| Formula | Symmetry | Case | Theory | Remark | Result |
|---|---|---|---|---|---|
| GaF$_3$ bulk | R-3c | etch reaction GaF3(s) + 3 HCl(g) → GaCl3(g) + 3 HF(g) | r²SCAN+rVV10 | - | overall reaction energy per removed atom 1.78 eV |
| dipolar dissociation (DD) channel e⁻ + IrOCl$_2$ → Cl⁻ + [IrOCl]⁺ + e⁻ (gas phase) | - | - | CCSD(T)//ωB97X-D3(BJ) | not checked against measurements; some of this molecule's thresholds have a large triples correction | thermodynamic threshold energy at 0 K 9.39 eV |
| the aqueous cleavage of the Si-O bond of Si(CH3)2(OH)-OH (a cluster model of a low-k organosilicate) by F⁻ | - | 3 further explicit waters, etchant at 1 mol/L, associative path | DLPNO-CCSD(T)/CBS//B3LYP-D4 plus ωB97M-V/SMD solvation | this method missed its lab check; the change with temperature is unreliable | base-10 logarithm of the per-bond Eyring rate in s⁻¹ at 80 °C and an etchant concentration of 1 mol L⁻¹ -3.8 |
| cerium-doped ZrO$_2$, antipolar orthorhombic phase (Pbca), dopant concentration 6.25% of cation sites | - | epitaxially strained to the (111) plane of the polar phase at -1% biaxial strain, in its own lowest-energy orientation, single Zr$_{30}$Ce$_2$O$_{64}$ SQS | HSE06 on r²SCAN+rVV10 geometries | not checked against measurements | relative energy with respect to the ferroelectric Pca2_1 film -4.5 meV per formula unit |
| (0001) surface of β-Si$_3$N$_4$ with 6.0 NH$_2$ nm⁻² and 6.0 NH nm⁻² | - | etch step (*N)SiF3 + NH3(g) → *NH + SiF3(NH2)(g) (NH3 breaking the last Si-N back bond; once the site has reacted with 2 HF), 1.50 nm² surface cell | ωB97M-V//r²SCAN+rVV10 | r2SCAN+rVV10 missed its lab check on barriers; a higher saddle may lie on the way; the by-product is still bonded; the saddle covers only a later part of the step; the saddle covers only part of the step | reverse reaction barrier with the products still adsorbed 0.67 eV |
| non-crystalline In–Ga–Zn oxide with [In]:[Ga]:[Zn] = 3:2:1 | - | O atom (of a hydroxyl; neighbours In at 2.09 Å (which has 5 O), In at 2.19 Å (6 O); H at 0.985 Å; 0.98 Å from the defect) at interstitial H (charge +1; as a hydroxyl; nearest metals In at 2.5 Å, In at 2.7 Å, In at 2.7 Å, In at 2.9 Å and Ga at 2.9 Å) | DFT-r2SCAN | not checked against measurements; a learned potential made the glass; without the cell's charged background, about 0.2 eV higher per unit of positive charge; with the core hole its sign may differ | initial-state ΔBE(O 1s) vs. the O mean in the defect-free film 0.63 eV; ΔE$_B$(O 1s, initial state) with respect to the same site in the defect-free cell 1.22 eV |
| an isolated pair of neutral Li and V atoms | - | lowest electronic state found, positive if the V end is positive | scalar-relativistic r²SCAN | - | electric dipole moment at an internuclear distance of 0.3 Å 0.44 D; electric dipole moment at an internuclear distance of 0.35 Å 1.64 D; electric dipole moment at an internuclear distance of 0.4 Å 1.78 D; electric dipole moment at an internuclear distance of 0.45 Å 1.98 D; electric dipole moment at an internuclear distance of 0.5 Å 2.22 D; electric dipole moment at an internuclear distance of 0.6 Å 2.66 D |
| 2H-WSe$_2$ | - | selenium-site bromine | DD-RSH-CAM | not converged with the cell's size; this method missed its lab check on levels | FWHM at 300 K of the luminescence from hole capture by a centre of charge 0 0.20 eV |
| Hf substituting for one Ir atom in the outermost plane of stepped Ir(211) | - | - | RPBE on rescaled rev-vdW-DF2 geometries | the same calculation in rev-vdW-DF2 missed its lab check on pure metals | substitution energy of Hf for Ir relative to bulk Hf and bulk Ir -2.67 eV; segregation energy E$_{seg}$ with respect to the same type of site at a depth of 4.6 Å (negative if this site is favoured) -0.53 eV |
| O vacancy near the interface of SiO$_2$ on the polar faces of GaN | - | 1.8 Å into the amorphous SiO2 from interface 2, the N face, (000-1), of GaN against SiO2, at a site bonded to 1 Ga + 1 Si | TASK | one site in one model; shallow levels aren't counted; the defect moves or rebonds away from this site | thermodynamically stable charge state for E$_F$ at the GaN valence band maximum 2 e; q (E$_F$ at GaN CBM) 0.00 e |
| free-standing ZrO$_2$ slab (parent phase: monoclinic P21/c, orientation: (111), cation layers: 2) | - | with 4 adsorbed H$_2$O per face in a 49 Å² surface unit cell | LDA on r²SCAN+rVV10 geometries | not checked against measurements; sensitive to the arrangement of H | absolute value of the vacuum-level discontinuity across the film 0.02 eV |
| HfF$_4$(100) surface with one added formula unit of HfF$_4$ | - | reaction Hf* + 4 F* + 3 Hacac(g) → HfF(acac)3(g) + 3 HF(g) at the added Hf atom (originally bonded to 6 F), 1.52 nm² surface cell | rev-vdW-DF2//r²SCAN+rVV10 | r2SCAN+rVV10 missed its lab check on which materials etch | overall reaction energy per removed atom 1.40 eV |
| gas-phase dissociative ionization e⁻ + GeMe3Br → GeMe2Br + CH3⁺ + 2 e⁻ | - | - | PBE0-D3(BJ)//ωB97X-D3(BJ) | not checked against measurements | thermodynamic threshold energy at 0 K 13.28 eV |
| dissociative (e,2e) reaction of gas-phase TeH yielding Te⁺ and atomic H | - | - | r²SCAN-D4//ωB97X-D3(BJ) | not checked against measurements | thermodynamic threshold energy at 0 K 11.78 eV |
| gaseous MoBr5 | - | name: molybdenum pentabromide | B2GP-PLYP-D3(BJ)//ωB97X-D3(BJ) | not checked against measurements | vertical ionisation energy (VIE) 8.31 eV; vertical electron affinity 3.18 eV; adiabatic EA 3.87 eV; VDE of the anion 3.87 eV |
| atomic F adsorbed on TiN(111), with a full layer of NH in the places of the next N | - | coverage 1.08 per nm² | RPA@PBEsol//r²SCAN+rVV10 | not checked against measurements; an idealized termination; a bond of the surface opens | adsorption energy, defined as E(adsorbate/surface) − E(surface) − E(free adsorbate) -3.58 eV |
| O(2×2)/Ru(0001) surface with hcp-site O at 1/4 ML coverage | - | surface Ru atom (bonded to H and 9 Ru, and to Si of the adsorbate; 1.1 Å below the adsorbate-free surface's top heavy atom) beside reacted SiH2(NMe2)2 (split into C4H12N2Si (on O and Ru) and 2 × H (on Ru)), θ = 0.99 nm⁻² | r²SCAN+rVV10 | other products may be lower | Ru-H bond distance 1.63 Å; shortest Ru–Ru bond 2.61 Å; max. Ru-Ru bond distance 2.75 Å; Ru–Si bond length to the adsorbate 2.45 Å |
| the gas-phase reaction Ga(OMe) → Ga + OMe | - | - | PBE0-D3(BJ) | - | d(Ga-O) to the leaving ligand in the reactant 1.787 Å; total Wiberg-Mayer bond index to the leaving ligand 1.01; relaxed force constant (1/compliance constant) of the scissile bond 275 N/m; Bader fragment charge of the leaving ligand before dissociation -0.69 e; electronic dissociation energy to unrelaxed fragments 396 kJ mol⁻¹ |
| free-standing HfO$_2$ slab (parent phase: monoclinic P21/c, orientation: (100), cation layers: 4) | - | pristine surface | r²SCAN+rVV10 | not checked against measurements | effective coordination number (ECN) in cation layer 1 from the surface, top and bottom averaged 5.3; effective coordination number (ECN) in cation layer 2 from the surface, top and bottom averaged 6.7 |
| non-crystalline In–Ga–Zn oxide with [In]:[Ga]:[Zn] = 4:1:1 | - | O atom (bonded to 2 In and 1 Zn; to 3 In and 1 Zn without the defect; 1.48 Å from the defect) at interstitial H (charge -1; as a hydroxyl; nearest metals In at 2.4 Å, Zn at 2.6 Å, In at 2.8 Å, In at 2.8 Å and In at 3.1 Å) | LAK on r²SCAN geometries | such values missed their lab check; a learned potential made the glass; metals trap two of the electrons, and in HSE06 such forms are almost never as stable as charge +1; includes a lasting rearrangement of the glass | ¹⁷O quadrupole coupling constant (C_Q) 2.45 MHz |
| Zr(NEtMe)4 adsorbed on amorphous Al2O3 with 7.2 OH per nm² | - | non-dissociative adsorption, θ = 0.45 nm⁻² | r²SCAN+rVV10 | one small patch, and a learned potential made the glass; the surface is metastable, as it has a lower form; at best metastable, as a reacted form is lower in r2SCAN+rVV10; a bond of the surface opens | surface distortion energy 1.29 eV; deformation energy of the adsorbate 1.45 eV; interaction energy (E$_{int}$) of the distorted fragments, adsorbate and surface -4.64 eV; dispersion component of the adsorption energy from the nonlocal correlation functional -0.94 eV |
| WHCl$_3$⁺ formation from gas-phase WH$_2$Cl$_3$ (e⁻ + WH$_2$Cl$_3$ → WHCl$_3$⁺ + H + 2e⁻) | - | - | PBE0-D3(BJ)//ωB97X-D3(BJ) | not checked against measurements; a structure keeps a stray imaginary mode | thermodynamic threshold energy at 0 K 10.34 eV |
| Cu2O | Pn-3m | Si on O's site | G₀W₀@r²SCAN + r²SCAN relaxation energies | spin-orbit coupling matters here, and is left out; a charge may not be stable; not converged with the cell's size; not checked against measurements | (2+/1+) double donor level above the valence band -0.28 eV |
| Cl-modified α-quartz SiO$_2$(0001) with Cl in place of 9.7 OH per nm², on a surface of 9.7 geminal silanols per nm² | - | removal of one surface atom as SiCl4(g), 1.44 nm² surface cell | HSE06//r²SCAN+rVV10 | not checked against measurements; a rebuilt layer, which a real surface needn't reach; an upper bound | minimum removal energy over the sites sampled, any ligands coming from the surface -0.90 eV |